DFT results

O adsorbed on monolayer Ni on Os(0001) under -3% strain | r2SCAN (VASP, four layers) | oxygen adsorption energy (θ = 1/4 ML) -2.83 eV | differential O chemisorption energy (1/4 → 1/2 ML) -2.26 eV | O adsorption energy (θ = 1/2 → 1 ML) -0.932 eV
sample 3 of Si0.5Ge0.5 contacted by amorphous Ni0.50(Si,Ge)0.50 with the Si atom at site 1 of plane 5 (adjacent to 2 Ge and 2 Si) replaced by In | r2SCAN (VASP, relaxed, spin orbit: False) | E_seg relative to the bulk -0.0881 eV | ΔΦ_Bn 0.478 eV | dopant-induced volume change 7.06 Å³
oxygen on a monolayer of Ir on Au(111) at -1% strain | the mean of r2SCAN and BEEF-vdW | oxygen adsorption energy (θ = 1/4 ML) -2.93 eV | differential O chemisorption energy (1/4 → 1/2 ML) -1.97 eV | O adsorption energy (θ = 1/2 → 1 ML) -1.46 eV | change in work function at a coverage of 1/4 monolayer -0.03 eV | ν_⊥(O) at 1/4 ML 300 cm^-1 | energy to exchange the top two layers with adsorbed oxygen 0.79 eV/atom
Si hopping along Si⁰-Si³⁺-O at a Si(110)/SiO2 interface, model C (entry 76: Si-Si 2.32 Å, Si-O-Si 157°) at -5.0% strain | PET-MAD (a learned potential) | defect formation energy relative to the atom in c-Si 3.63 eV | E_mig 0.831 eV
In-for-Si substitution on the amorphous side of the Ti0.33(Si,Ge)0.67/Si0.5Ge0.5 junction (sample 4, site 7, local environment: 4 Ti, 2 Ge, 2 Si) | r2SCAN (VASP, relaxed) | E_seg relative to the bulk -0.869 eV | ΔΦ_Bn -0.0155 eV | dopant-induced volume change 7.30 Å³
O/Hf(0001) | HSE06 (our DFT code, free layers: 2, k points: 12, layers: 4) | oxygen adsorption energy (θ = 1/4 ML) -6.23 eV | change in work function at a coverage of 1/4 monolayer -0.41 eV
Σ5(210) grain boundary in copper with carbon atoms occupying interstices 1 and 2 in a 2-fold supercell | PET-MAD (a learned potential) | segregation energy normalized by the number of defects -1.18 eV | grain-boundary free volume 0.828 Å
(21-30) GB in Ru (model 2) | LDA (CP2K, unrelaxed, minimal basis) | specific grain boundary resistance 0.6669 fΩ m²
reaction in which CF(OH) inserts into the bond between H3Si and NH2 | ωB97M-V (Psi4) | binding energy of the pre-reaction complex -60.57 kJ/mol | ΔE‡ for insertion 51.03 kJ/mol | E(products) − E(reactants) -120.41 kJ/mol
Mo Σ3(111) GB + O_i (site 3, 2× cell) | DFT (r2SCAN) | segregation energy normalized by the number of defects -1.89 eV | grain-boundary free volume 0.480 Å | specific grain boundary resistance 0.9359 fΩ m²
In for Si in plane 1 (site 2, with 3 Co and 4 Si as neighbours) at a contact of amorphous Co0.50Si0.50 on Si, sample 1 | r2SCAN (our DFT code, on VASP's structure) | E_seg relative to the bulk -0.734 eV | ΔΦ_Bn -0.0146 eV
oxygen on a monolayer of Pt on Ir on Ru(0001) at +3.5% strain | the mean of r2SCAN and BEEF-vdW | oxygen adsorption energy (θ = 1/4 ML) -0.76 eV | differential O chemisorption energy (1/4 → 1/2 ML) -0.4 eV | O adsorption energy (θ = 1/2 → 1 ML) 0.655 eV | ν_⊥(O) at 1/4 ML 435 cm^-1 | energy to exchange the top two layers with adsorbed oxygen 0.013 eV/atom
oxygen chemisorbed on a one-atom-thick magnesium overlayer on the (0001) face of titanium | PET-MAD (a learned potential) | oxygen adsorption energy (θ = 1/4 ML) -5.03 eV | differential O chemisorption energy (1/4 → 1/2 ML) -5.02 eV | O adsorption energy (θ = 1/2 → 1 ML) -4.07 eV | ν_⊥(O) at 1/4 ML 390 cm^-1
sample 12 of Si0.5Ge0.5 contacted by amorphous Ti0.50(Si,Ge)0.50 with the Si atom at site 2 of plane 2 (adjacent to 2 Ge and 2 Si) replaced by B | PET-MAD (a learned potential, unrelaxed) | E_seg relative to the bulk 0.289 eV
Ge hopping along O-Si⁴⁺-O in amorphous SiO2, model A (around 79: Si-O-Si 137° and 138°) | hybrid DFT (HSE06) | E_final − E_initial for the jump 0.00283 eV | E_mig 1.35 eV
As for Ge in the film (site 24, with 7 Ti as neighbours) at a contact of amorphous Ti0.50(Si,Ge)0.50 on Si0.5Ge0.5, wide sample 6 | r2SCAN (VASP, relaxed, force limit: 0.01) | E_seg relative to the bulk -1.39 eV | ΔΦ_Bn -0.0169 eV | dopant-induced volume change 0.415 Å³
O–Si(IV)–O hopping pathway for nitrogen at the interface between Si(110) and SiO2 at an applied strain of +2.4% (structure C, around site 28, Si–O–Si bridges of 142° and 130°) | PET-MAD (a learned potential) | defect formation energy relative to the atom in c-Si 3.42 eV | E_final − E_initial for the jump -0.417 eV
P hopping along Si⁰-Si²⁺-O at a thick Si(001)/SiO2 interface, model C (entry 30: Si-Si 2.33 Å, Si-O-Si 141°) at +4.0% strain | PET-MAD (a learned potential) | defect formation energy relative to the atom in c-Si 2.66 eV | E_final − E_initial for the jump 0.0352 eV
O jump for entry 11 (2.33 Å Si–Si bond, 138° Si–O–Si bridge) of the model A Si(001)–SiO2 interface, following Sn (in place of Si⁰), Si²⁺ and CH2 (in place of O) in that order | PET-MAD (a learned potential) | E_final − E_initial for the jump 0.703 eV | E_mig 3.20 eV
Σ3(112) Mo grain boundary co-doped with S and C at interstitial positions 1 and 2, respectively (3-fold cell) | PET-MAD (a learned potential) | segregation energy normalized by the number of defects -0.358 eV | γ_GB 0.271 J/m2 | grain-boundary free volume 0.561 Å
S hop along Si(0)-Si(+1)-X (X = PH in place of O, Si(111)/SiO2 interface, model E, entry #21, r(Si-Si) = 2.38 Å, θ(Si-O-Si) = 127°) | PET-MAD (a learned potential) | E_final − E_initial for the jump 0.547 eV | E_mig 1.95 eV
oxygen adlayer formed by exposing Mo(110) to 1 langmuirs of O2 at 600 K | kinetic Monte Carlo on PET-MAD (a learned potential) | oxygen surface coverage 0.26 ML
O/Ac(111) at -3% strain | PET-MAD (a learned potential) | oxygen adsorption energy (θ = 1/4 ML) -6.37 eV | differential O chemisorption energy (1/4 → 1/2 ML) -6.24 eV | O adsorption energy (θ = 1/2 → 1 ML) -6.16 eV | ν_⊥(O) at 1/4 ML 308 cm^-1
oxygen on Rh(111) at +2% strain | the mean of r2SCAN and BEEF-vdW | oxygen adsorption energy (θ = 1/4 ML) -2.00 eV | differential O chemisorption energy (1/4 → 1/2 ML) -1.64 eV | O adsorption energy (θ = 1/2 → 1 ML) -0.984 eV | change in work function at a coverage of 1/4 monolayer 0.49 eV | ν_⊥(O) at 1/4 ML 429 cm^-1 | energy to exchange the top two layers with adsorbed oxygen 0.00 eV/atom